trigonal Sr3Ga3SbSi2O14 (P321) | r2SCAN meta-GGA | maximum thickness-shear-mode (TSM) coupling coefficient k²: 4.0 % | maximum effective transverse piezoelectric coefficient e_31,f: 0.61 C/m2 | largest piezoelectric energy harvesting (PEH) figure of merit: 3.9 GPa
triclinic Tl2Ni(H2P2O7)2·2H2O (P-1) | r2SCAN+U+rVV10 | mean atomic volume: 11.3 A^3/atom